{"compound": "[Al(C2H3O2)(H2O)5]2+ in water", "system": "octahedral, singlet, ligand bound by 1 carboxyl O; ligand, in any protonation state: acetate", "method": "ωB97M-V/SMD//B3LYP-D4 with no outer waters", "intrinsic atomic orbital charge on Al [e]": 1.54, "intrinsic atomic orbital charge on the acetate ligand [e]": -0.56, "mean intrinsic atomic orbital charge per water ligand [e]": 0.20, "intrinsic atomic orbital charge on the most positive H [e]": 0.458}
{"compound": "pre-abstraction complex for SnCl4 + SiH3 → SnCl3 + SiH3Cl (gas phase)", "system": "doublet spin state", "method": "ωB97M-V//ωB97X-D3(BJ)", "remark": "not checked against measurements", "enthalpy at 298 K relative to the separated reactants [kJ/mol]": -7.8}